r²SCAN gives CaNi2Sm2 in R-3m a formation energy of -0.2 eV/atom.
Boltzmann equation in r²SCAN+U gives copper sesquioxide in R-3c (remark: without scattering by spins) a ratio of the lattice thermal conductivity in r2SCAN+U at 300 K in the best direction to that in the worst of 1.2, a lattice thermal conductivity in r2SCAN+U at 300 K in the worst direction of 30.66 W/(m K) and a mean lattice thermal conductivity at 300 K by the Boltzmann equation in r2SCAN+U of 32.20 W/(m K).
HSE predicts that CsB2PO6 in C2/c has a computed least direct gap of 7.14 eV and a computed band gap with spin-orbit coupling of 7.05 eV.
r²SCAN predicts that La3Mg2 in I4/mmm has a density of 4.67 g/cm³, an energy above competing phases of 11 meV/atom, a cohesive energy of 3.14 eV/atom and a states at Fermi level of 1.13 per eV per atom.
r²SCAN predicts that Cs2GeHgTe6Zn2 in C2/c has a net magnetic moment of 0.0 μB/atom.
r²SCAN predicts that Sc3Ti3Fe5Cu3Sn4Sb2 in P3m1 has a formation energy of -0.4 eV/atom.
HSE predicts that Li2YScGe2 in P-4m2 has a computed least direct gap of 1.00 eV.
r²SCAN+rVV10 predicts that AsCsSr2 in R-3m has a highest plasma frequency of any direction of 2.33 eV.